Ba6Se3Te2S (No. 12) | WC (remark: doubtful: it includes the strain energy of another functional's geometry) | energy relative to the composition-weighted average of Ba2SeTe and Ba2SeS in their P4/mmm forms -1.377 meV per atom